Simulation summary

compound, space group, theory, result
Cs₂InSbI₆, "C2/m, #12", HSE06, theoretical minimum direct band gap 0.41 eV
Cs₂SrF₄, "I4/mmm, #139", r2SCAN0, theoretical bandgap energy 8.88 eV
BaAgF4, I4/mcm, r2SCAN, volume per atom 17.7 Å3/atom
Rb₅I₃BrCl, "R3m, #160", HSE06, theoretical bandgap energy 4.87 eV
LuAlF₆, "Fm3̄m, #225", HSE06, volume per atom 15.3 Å3/atom
MnZnSn, "P4/nmm, #129", r2SCAN, formation energy from the elements -0.04 eV per atom
LaIrH₆, "R3̄m, #166", r2SCAN, calculated density 7.45 g/cc; energy above the lowest-energy combination of other phases -90 meV per atom; cohesive energy 3.74 eV per atom
SrPd₂Cd, "Pnma, #62", r2SCAN, volume per atom 22.7 Å3/atom